At the r²SCAN level, Be2Pd [P-62m] shows a total magnetic moment per atom of 0.00 μB/atom. At the r2SCAN+rVV10 level, InBiSi2Te6 [P312] shows a total magnetic moment per atom of 0.00 μB/atom. According to r²SCAN, Hf2ZrTaB4 [Pm] has a total magnetic moment per atom of 0.00 μB/atom. At the r2SCAN+U level, NiRb5O4 [Pbca] (remark: the magnetic order is undecided) shows a total magnetic moment per atom of 0.00 μB/atom. At the r²SCAN level, V2CH [P3m1] shows a total magnetic moment per atom of 0.00 μB/atom. According to r2SCANh, W3Tm2O12 [Pba2] (remark: 4f moments left out) has a total magnetic moment per atom of 0.00 μB/atom. According to r²SCAN, Li3CaY12O12N4 [Im-3m] has a total magnetic moment per atom of 0.00 μB/atom. According to r²SCAN, Re8CuBe5 [P4/mmm] has a total magnetic moment per atom of 0.00 μB/atom.